Simulation summary

| formula | case | theory | remark | result |
|---|---|---|---|---|
| atomic O on the Ti(0001) surface | 1.9 O atoms/nm², most stable site | rev-vdW-DF2 | magnetic, but relaxed without spin | height of O above the clean surface's top atoms 1.10 Å; distance from O to the nearest Ti 1.93 Å; Bader charge of O -1.23 e |
| atomic O on the stepped Ru(101̄5) surface | adsorbate density 4.9 O nm⁻² (5/cell), lowest-energy position of the weakest-bound atom, remaining adsorbates on the surface | rev-vdW-DF2 | - | height of O above the clean surface's top atoms 0.78 Å; distance from O to the nearest Ru 1.99 Å; distance from O to the nearest other O of the layer 2.71 Å; Bader charge of O -0.80 e |